Calculated properties

cubic SnO₂ (Pa3̄), S(O) center; r²SCAN with HSE06 band edges (remark: further charges may be stable); emission width at 300 K (hole capture at charge 0) 0.57 eV
wolframite InTaO4 (P2/c), interstitial O; r²SCAN with HSE06 band edges; emission width at 300 K (electron capture at charge -1) 0.85 eV
Mg₂HfO₄ (C2/m), Al(Mg) center; r²SCAN with HSE06 band edges (remark: further charges may be stable); emission width at 300 K (hole capture at charge 0) 0.68 eV
BiInS₃ (Pnma), Sn(Bi) center; r²SCAN+rVV10 with HSE06 band edges (remark: further charges may be stable); emission width at 300 K (electron capture at charge 0) 0.36 eV
ilmenite-type ZnTiO₃, F(O) center; HSE06 (remark: further charges may be stable); emission width at 300 K (hole capture at charge 0) 0.70 eV
calcite-type ScBO₃ (R3̄c), V(Sc) center; r²SCAN with HSE06 band edges; emission width at 300 K (electron capture at charge -2) 0.86 eV
beta-MgMoO₄ (C2/m), Fe(Mg) center, crystallographic site 4i, (x, y, z) = (0.2, 0, 0.36); r²SCAN with HSE06 band edges; emission width at 300 K (hole capture at charge 0) 0.58 eV
Li₅TaO₅ (C2/m), Oᵢ center; r²SCAN with HSE06 band edges; emission width at 300 K (electron capture at charge -1) 0.83 eV